* Mg7NiO8 (P4/mmm): r2SCAN+U magnetic moment 0.0 μB/atom